According to HSE, ordered Hg₀.₇₅Mg₀.₂₅Se (R3m) has a calculated band gap of 0.4 eV.